DFT results

compound; space group; system; experiment; method; bulk modulus B_0 [GPa]
Be2Si2P3As; C2; -; -; DFT-r2SCAN; 96
Ag2CdSiS3Te; Pm; -; -; PET-OMat-S (machine-learned potential); 45
NaBiS2; R3m; -; -; DFT-PBEsol; 43
orthorhombic Al2GaGeRhSc3Sn; Imm2, #44; -; -; PET-MAD-S 1.6 (machine-learned potential); 92
orthorhombic GaMnSi; Pnma, #62; -; -; DFT-PBEsol; 187
Pd; Fm-3m; -; bulk modulus = 190.9 GPa (fcc); vdW-DF-cx; 201
orthorhombic copper selenophosphate; Pmn21, #31; -; -; PET-OMAD-S (machine-learned potential); 74
orthorhombic BCo3Sr; Imma, #74; -; -; DFT-r2SCAN; 93
trigonal As4B3Bi2Ga3; P3m1, #156; -; -; PET-MAD-S 1.6 (machine-learned potential); 77
cubic AgCuInY; F-43m, #216; -; -; WC; 98
cubic Ba6O8Ti; Fm-3m, #225; -; -; rigid-ion Morse (force field); 60
monoclinic C4NbW2Zr; P2/m, #10; on the lattice of HfZrW2C4; -; PET-OMAD-S (machine-learned potential); 272
orthorhombic Al2N3Ti; Cmmm, #65; -; -; DFT-PBEsol; 270
trigonal nickel diselenide; P-3m1, #164; -; -; r2SCAN+D3(BJ); 63
tetragonal MnPt2Sb; I4/mmm, #139; -; -; DFT-PBEsol; 169
Sc3Au2Al2Zn2; Cm; -; -; DFT-r2SCAN; 98